Crystal	System	Method	Principal ¹³C hyperfine coupling constant of smallest magnitude [MHz]	Principal ¹³C hyperfine coupling constant of intermediate magnitude [MHz]	Principal ¹³C hyperfine coupling constant of largest magnitude [MHz]	Core-polarization correction to the ¹³C Fermi-contact hyperfine coupling [MHz]
4H-carborundum	(v_Si + As_Si) complex, 4H polytype, charge -2, spin 1/2, on the quasi-cubic site of Si and the quasi-cubic site of Si, about C1 symmetry, nucleus: C with 3 Si at 1.78 Å, 3.38 Å from the atom with the most spin	HSE	10.5	10.6	38.1	-10.3